## α-cristobalite SiO2(101) with 4.9 single silanols per nm², band of the bend of CH bonded to two C and Ru (mixed with the Si-O stretch of OH bonded to Ru and Si; the 5th highest in wavenumber of 5 such; 7 modes per cell) at the reacting site after the step O-H* + RuCp2 → O-Ru(C5H5)* + CpH, 1.6 nm² cell
DFT (PBEsol) results
remark: such values missed their lab check in r2SCAN+rVV10; the product may have lower forms
intensity-weighted harmonic frequency ΣI_iω_i/ΣI_i: 829 cm^-1

## bare Ru(0001), band of the antisymmetric deformation of CH3 bonded to Ru and Si (mixed with the antisymmetric deformation of CH3 bonded to Si; the higher in wavenumber of 2 such; 2 modes per cell) at the reacting site before the step Cl* + SiMe3* → SiMe3Cl (earlier: SiMe3Cl dissociates at its bond to Cl), 1.0 nm² cell
rev-vdW-DF2 results
remark: such values missed their lab check in r2SCAN+rVV10
intensity-weighted harmonic frequency ΣI_iω_i/ΣI_i: 1384 cm^-1

## OH/H-terminated Ge(100)-(2×1) (one of each per dimer, all OH on the same side of the dimer row), band of the Ge-O stretch of O bonded to Ge and Hf (mixed with the Hf-O stretch of O bonded to Ge and Hf; one mode per cell) at the reacting site after the step O-H* + HfCl4 → O-HfCl3* + HCl, simulation cell of 1.3 nm²
DFT (PBEsol) results
remark: the product may have lower forms
band position (harmonic approximation): 448 cm^-1

## gaseous TeOF, name: fluorooxotellurium
ωB97X-D3(BJ) results
harmonic vibrational frequency of mode 1 of 3 (ascending order): 246 cm^-1
harmonic vibrational frequency of mode 2 of 3 (ascending order): 628 cm^-1
harmonic vibrational frequency of mode 3 of 3 (ascending order): 908 cm^-1

## gaseous IrF3⁺, doublet, cation of: iridium trifluoride
ωB97X-D3(BJ) results
remark: a ground state's spin is unsure
harmonic vibrational frequency of mode 1 of 6 (ascending order): 168 cm^-1
harmonic vibrational frequency of mode 2 of 6 (ascending order): 186 cm^-1
harmonic vibrational frequency of mode 3 of 6 (ascending order): 187 cm^-1
harmonic vibrational frequency of mode 4 of 6 (ascending order): 796 cm^-1
harmonic vibrational frequency of mode 5 of 6 (ascending order): 796 cm^-1
harmonic vibrational frequency of mode 6 of 6 (ascending order): 797 cm^-1

## a-Si3N4 surface model with NH2 and NH terminations (areal densities of 4.3 and 4.3 nm⁻², respectively), band of the N-H stretch of NH bonded to two Si (2 modes per cell), simulation cell of 1.2 nm²
r2SCAN+rVV10 results
remark: such values missed their lab check in r2SCAN+rVV10; one small patch, and a learned potential made the glass
intensity-weighted harmonic frequency ΣI_iω_i/ΣI_i: 3554 cm^-1
Morse estimate of the anharmonic vibrational wave number: 3394 cm^-1
harmonic frequency ω of the deuterated analog (D for H): 2600 cm^-1

## hydrogen-terminated silicon (100)-(2×1) with one hydrogen atom at each end of every dimer, band of the skeletal bend at CH bonded to two C and Hf (mixed with the skeletal bend at Hf bonded to five C, two N and Si; bend of CH bonded to two C and Hf; 2 modes per cell) at the reacting site after the step Si-H* + HfCp(NMe2)3 → Si-Hf(C5H5)(NMe2)2* + HNMe2, simulation cell of 1.2 nm²
rev-vdW-DF2 results
remark: the product may have lower forms
intensity-weighted harmonic frequency ΣI_iω_i/ΣI_i: 832 cm^-1

## GaN(0001) slab with its topmost Ga atoms present as 75% Ga–OH and 25% Ga–H2O, band of the O-H stretch of hydrogen-bonded OH2 bonded to Ga (the 2nd highest in wavenumber of 5 such; one mode per cell), simulation cell of 1.0 nm²
rev-vdW-DF2 results
remark: the slab has an unscreened polarization field
band position (harmonic approximation): 2835 cm^-1

## (0001)-oriented α-Al2O3 with a hydroxylated surface (15.3 bridging OH sites/nm²), gain peak (mostly the O-H stretch of hydrogen-bonded OH bonded to two Al) in the infrared difference spectrum (after less before, reacting groups only, field normal to the surface, 20 cm-1 line width) of the step O-MoF5* + H2O → O-MoF4(OH)* + HF (earlier: MoF6 binds at O-H and loses F as HF), simulation cell of 1.4 nm²
r2SCAN+rVV10 results
remark: such values missed their lab check in r2SCAN+rVV10; the product may have lower forms
band position (harmonic approximation): 3746 cm^-1

## hydroxylated (-111) face of monoclinic-phase HfO2 with singly coordinated OH at 2.3 nm⁻² and bridging OH at 2.3 nm⁻², band of the bend of OH bonded to Hf (one mode per cell) at the reacting site before the step O-H* + Hf(OMe)4 → O-Hf(OMe)3* + MeOH, simulation cell of 1.3 nm²
rev-vdW-DF2 results
remark: such values missed their lab check in r2SCAN+rVV10
band position (harmonic approximation): 682 cm^-1

## H-passivated diamond(111) with a single H on each top-layer C, band of the symmetric Hf-Cl stretch of Cl bonded to Hf (one mode per cell) at the reacting site after the step C-H* + HfCl4 → C-HfCl3* + HCl, simulation cell of 0.9 nm²
rev-vdW-DF2 results
remark: the product may have lower forms; less sure, as it couples to atoms that were held
band position (harmonic approximation): 367 cm^-1

## 4H-SiC, hydrogen–nitrogen complex (H_i–N_C), 4H polytype, charge 0, Cs symmetry, local vibrational mode: the 4th highest of 4, in a phonon gap
r2SCAN meta-GGA results
remark: its lab check passed, but had no case like this
harmonic wavenumber ν̃: 686 cm^-1
harmonic wavenumber after ¹⁴N → ¹⁵N isotopic substitution at the defect N atom: 670 cm^-1

## GaAs, arsenic-site carbon (CAs), charge -1, Td symmetry, local vibrational mode: the only one, 3-fold degenerate
PBEsol at r2SCAN's lattice results
harmonic wavenumber for a supercell of 64 lattice sites with single-k-point sampling: 557 cm^-1

## zincblende SiGe, oxygen–hydrogen complex (O_i–H_i), an ordered alloy, charge -1, Cs symmetry, local vibrational mode: the 6th highest of 8, mostly of atoms other than the defect's H and O
r2SCAN meta-GGA results
harmonic wavenumber ν̃: 441 cm^-1
harmonic frequency with one ²⁸Si atom 1.60 Å from the defect's H replaced by ³⁰Si: 430 cm^-1

## clean AlN(10-10), band of the free N-H stretch of weakly hydrogen-bonded NH2 bonded to Al and N (one mode per cell) at the reacting site after the step N2H4(g) → N2H3* + H* (at two bonded surface atoms (bare Al and bare N)), simulation cell of 1.2 nm²
rev-vdW-DF2 results
remark: the product may have lower forms
band position (harmonic approximation): 3324 cm^-1

## β-Ga2O3, hydrogen–lithium complex (H_i–Li_Ga), charge -1, at a 4-fold site of Ga, Cs symmetry, local vibrational mode: the highest of 2, mainly a stretch of O-H
HSE06 at r2SCAN's lattice results
harmonic wavenumber ν̃: 3745 cm^-1